DFT results

crystal; symmetry; system; functional; result
yttrium magnesium beryllium boride YMg₃BeB₂₇; Cm, no. 8; -; r2SCAN; magnetization M 0.00 Bohr magnetons per atom
Pr-Ni-Bi compound PrNiBi; F4̄3m, no. 216; (100)-oriented surface, no spin; r²SCAN+rVV10; γ_surf 1.22 J/m2
CsBa8O8; Cmmm; -; r²SCAN+rVV10; "weighted surface energy of the Wulff shape 0.23 J/m2; largest {hkl} Wulff area fraction 63 %; degree of flatness of the equilibrium particle shape 3.5; elongation of the equilibrium morphology 1.08; sphericity (Wulff construction) 0.68; E_form (5 nm NP) -2.514 eV per atom"
Hf-Mn-Ru compound Hf₆MnRu₅; Immm, no. 71; -; r2SCAN; "elastic shear modulus 105 GPa; Young modulus 268 GPa"